First-principles data

Crystal; Symmetry; Case; Functional; Remark; Result; measured
Si5S6; No. 12; -; r²SCAN-L; -; DOS within ~0.4 eV of EF 0.299 states/eV per atom; -
NaMoIn2F6; No. 225; -; DFT (PBEsol); -; ΔHf -2.1 eV per atom; -
NiRuAl3; No. 107; -; HSE06 hybrid DFT; -; DOS within ~0.4 eV of EF 0.224 states/eV per atom; -
Ba2Sb2O7; No. 12; -; MACE-MPA-0 (machine-learned potential); -; "G_VRH 22.36 GPa; VRH Young's modulus 60.30 GPa; Poisson's ratio νH in the Hill approximation 0.348; speed of sound (longitudinal, polycrystalline) 4.590 km s⁻¹; transverse sound velocity vt of the polycrystalline aggregate 2.213 km s⁻¹; ΘD (elastic) 269.2 K"; -
W2ZnC; No. 166; -; SevenNet-0 (machine-learned potential); doubtful: it relaxed to a cell whose proportions differ from the given one's by over 8%; "elastic constant C44 43.57 GPa; Poisson's ratio νH in the Hill approximation 0.389; speed of sound (longitudinal, polycrystalline) 5.040 km s⁻¹; transverse sound velocity vt of the polycrystalline aggregate 2.152 km s⁻¹; ΘD (elastic) 304.4 K"; -
BaNi2Si; No. 160; -; DFT (PBEsol); -; DOS within ~0.2 eV of EF 0.836 states/eV per atom; -
Rb2MgCdF6; No. 225; -2% biaxial strain in the (001) plane; HLE16; doubtful; directional harmonic mean hole mass ⟨1/mh*⟩⁻¹ 4.564 m₀; -
TiSn3S7Se; No. 160; -1% uniaxial strain along [0001]; HSE06 hybrid DFT; -; mean ε_trans 0.210 %; -
Sb2S3; No. 167; -; DFT (PBEsol); -; theoretical E_gap 0.6 eV; Sb2S3 (orthorhombic, Pnma): band gap 1.7 eV (300 K)
Nb3ZnIn2; No. 123; at 6 GPa; TM; doubtful; DOS within ~0.2 eV of EF 0.414 states/eV per atom; -
Cs2BaZn2Te4; C2/m; -; SevenNet-0+D3(BJ) (machine-learned potential); -; softest optical mode frequency at q = 0 (negative if unstable) 34.72 cm-1; -
In3AlGaP2As3; No. 6; -0.8% uniaxial strain along [001]; DFT (PBEsol); -; theoretical E_gap 0.3 eV; -
SnMoS4; No. 10; -; HSE06 hybrid DFT; doubtful: a missing or small moment may come from starting with too little spin, or none; DOS within ~0.2 eV of EF 0.294 states/eV per atom; -
Hg3STe2; No. 1; -; DFT-LDA; doubtful: it includes the strain energy of another functional's geometry; ΔHf -0.2 eV per atom; -
Ba2P2O5; No. 123; -; HSE06 hybrid DFT; doubtful: it includes the strain energy of another functional's geometry; ΔHf -1.8 eV per atom; -
C3H5Br5NNb; No. 33; -; rVV10; -; ΔHf -0.6 eV per atom; -
Ag5PO4Se; No. 129; -; rSCAN; -; theoretical E_gap 0.6 eV; -
Cu3W13; Amm2; -; PET-MAD-S 1.6 (machine-learned potential); -; ΔHf 0.2 eV per atom; -
triclinic tetrathiafulvalene (C6H4S4); -; at 1.5 GPa; r²SCAN+D3(BJ); -; directional harmonic mean hole mass ⟨1/mh*⟩⁻¹ 1.962 m₀; -
Al2PSb; P1; -; DFT (PBEsol); -; theoretical E_gap 0.6 eV; -
TaAu5; No. 65; -; HSE06 hybrid DFT; -; softest optical mode frequency at q = 0 (negative if unstable) 50.88 cm-1; -
IrPtSi2; Pmc21; -; DFT (PBEsol); -; ΔHf -0.8 eV per atom; -
RuPdCo; P3m1; -; r2SCAN meta-GGA; -; "DOS within ~0.2 eV of EF 0.880 states/eV per atom; spin polarization near EF -30.37 %; maximum local spin moment 2.166 μ_B"; -
LuGaH4F2; I4/mmm; -; HSE06 hybrid DFT; doubtful; directional harmonic mean hole mass ⟨1/mh*⟩⁻¹ 0.496 m₀; -